Compound	Symmetry	System	Theory	Remark	Total spin moment m_s of the cell [μ_B]	Largest local magnetic moment (spin contribution) [μ_B]
Cd3SSe2	I-4m2	V_Cd^{0} (next to 4 Se), 30-atom supercell	DFT-PBEsol	doubtful: the moment doesn't fit the electron count, so bands are partly filled on this k-mesh	1.249	0.130
Ba2SnO4	I4/mmm	Ga substituting for Sn, 1 in 5	DFT-PBE	-	1	0.127